First-principles data

| Crystal | Symmetry | Case | Theory | Remark | Result |
|---|---|---|---|---|---|
| In3Ga2Al2As7 | No. 1 | neutral Ga self-interstitial, 28-atom cell, chemical potentials of the pure elements | r2SCAN | doubtful | defect formation enthalpy ΔHf 2.97 eV |
| CsC2N5 | No. 15 | - | PBEsol | - | formation energy from the elements 0.01 eV/atom |
| ZrAuZn2 | No. 225 | (110) surface, 9.0 Å thin film | r2SCAN | - | average nearest-neighbor distance 2.738 Å; slab thickness d between the centres of the outermost atoms 7.949 Å; shortest interatomic distance d_min 2.641 Å |
| RaPo3 | No. 127 | - | PBEsol | without LO-TO splitting | highest Γ-point phonon frequency 107 cm-1 |
| Sc5Si3 | No. 193 | Gd replacing Sc (8-fold site), 1 in every 20 substituted | PBEsol+SOC | - | electronic DOS in a window of about ±0.4 eV centered on the Fermi energy 0.700 states/eV per atom; total spin magnetic moment of the cell 7.316 μ_B; largest local spin magnetic moment μ_spin 6.810 μ_B; magnitude of the largest atomic orbital magnetic moment 0.019 μ_B |
| cinnabar-type cadmium telluride | - | Se replacing Te, 1 in every 12 substituted | optB86b-vdW | doubtful: it includes the strain energy of another functional's geometry | ΔE_sub -0.29 eV |
| InGa3N2Sb2 | No. 160 | (11-20) surface, 7.6 Å thin film | PBEsol | doubtful: the gap is so narrow that the bands may be crossed or inverted | calculated Eg (direct) 0.233 eV |
| MgZnSi2P4 | No. 82 | - | PBEsol | - | calculated maximum bandgap in the neighbourhood of the Fermi energy 1.177 eV; calculated occupied-unoccupied gap 1.177 eV |
| Ca3AuIn3Ge2 | No. 157 | neutral Ge vacancy, periodic cell with 27 atoms | AM05 | - | electronic DOS in a window of about ±0.4 eV centered on the Fermi energy 0.286 states/eV per atom |
| Zr4NiGa | No. 97 | (100) surface, 6.7 Å thin film | HSE06 | - | calculated band-gap energy 0.00 eV |
| MgCd2ZnS4 | No. 160 | - | GAM | - | mean clamped-ion dielectric constant 4.873; long-wavelength index of refraction (isotropic average) 2.208 |
| Ru4CuAl5 | No. 123 | (101) surface, 11.8 Å thin film | LDA | doubtful: it includes the strain energy of another functional's geometry | surface energy γ 3.07 J m-2 |
| C54 RuAl2 | - | (100) surface, 10.6 Å thin film | HSE12 | - | workfunction 4.61 eV |
| Fe16Pt15Sb | No. 139 | - | PBEsol+DMFT | - | max. long-lived d moment (PM state) 2.661 μ_B; max. d-shell μ_inst 2.865 μ_B |
| ZrPt3Se5Te3 | No. 156 | neutral Se vacancy (site 3 of 5), periodic cell with 36 atoms | LDA | - | electronic DOS in a window of about ±0.4 eV centered on the Fermi energy 0.389 states/eV per atom |
| BeZnGe2N4 | No. 40 | - | LDA | doubtful: it includes the strain energy of another functional's geometry | formation energy from the elements -0.60 eV/atom |
| NiCu6 | C2/m | - | MEAM (force field) | - | mean atomic volume 11.7 Å³ per atom |
| In4Al3As7 | Imm2 | Te substituting for As (next to 3 Al and 1 In), 1 in 14 | LDA | doubtful: it includes the strain energy of another functional's geometry | ΔE_sub 0.83 eV |
| hexagonal lanthanum bromide | - | (0001) surface, 11.1 Å thin film | r2SCAN | - | electron affinity (EA) 3.49 eV |
| Bi6Sb4SeS | No. 12 | - | HSE06 | doubtful: the cell and its end members may not have kept one structure | mixing energy relative to Bi3Sb2Se and Bi3Sb2S in the Immm structure 0.660 meV per atom |
| CsCl-type VRu | - | Sb replacing Ru, 1 in every 16 substituted | SOGGA11 | doubtful: it includes the strain energy of another functional's geometry | ΔE_sub 1.42 eV |
| Hf3TiS4Se4 | No. 164 | neutral O interstitial defect, periodic cell with 36 atoms | HSE06+D3(BJ) | - | calculated maximum bandgap in the neighbourhood of the Fermi energy 0.282 eV; calculated occupied-unoccupied gap 0.282 eV |
| La3CuSiSe7 | No. 173 | - | AM05 | doubtful: it includes the strain energy of another functional's geometry | formation energy from the elements -1.44 eV/atom |
| SrPt2In2 | No. 12 | - | BLYP | doubtful: it includes the strain energy of another functional's geometry | formation energy from the elements -0.73 eV/atom |
| Y2IrSi2 | C2/m | - | PBEsol | without LO-TO splitting | highest Γ-point phonon frequency 375 cm-1 |
| Sc2MnS4 | C2/m | Cu substituting for Mn, 1 in 4 | HSE06 | - | ΔE_sub 2.63 eV |
| Ag2Cu3F8 | No. 12 | (110) surface, 5.1 Å thin film | r²SCAN+rVV10 | - | ionization energy 6.47 eV |
| full-Heusler MnCo2Ge | - | Zn replacing Ge, 1 in every 8 substituted | PBEsol+DMFT | - | max. long-lived d moment (PM state) 3.391 μ_B; max. d-shell μ_inst 3.573 μ_B |
| Zr3Ir2NiZn2Ga | No. 8 | Sc replacing Zr (site 1 of 2), 1 in every 9 substituted | PBEsol | - | ΔE_sub 0.00 eV |
| NbRh | P2/m | (001) surface, 11.3 Å film | HSE03 | - | workfunction 4.31 eV |
| 1T-platinum diselenide | No. 164 | Mg replacing Pt, with 16.7% magnesium | HSE12s | - | electronic DOS in a window of about ±0.4 eV centered on the Fermi energy 0.246 states/eV per atom |
| TaCu2Al | No. 99 | (110) surface, 8.0 Å thin film | r2SCAN | - | workfunction 4.46 eV |